Computed values

Within MS-PBEl, Cu6Ge2S (space group P-62m) is found to have a density of states within about 0.2 eV of the Fermi level of 0.293 states/eV per atom.
Within r²SCAN, BiCu2LiS4 (space group No. 121) is found to have a formation energy of -0.5 eV per atom.
CuScSe2 (space group No. 62) was studied in r²SCAN, where its formation energy equals -1.3 eV per atom.
Within GGA-PBEsol, RuGe2 (space group No. 12) (+1% [100] uniaxial strain) is found to have a volume of 15 Å³ per atom.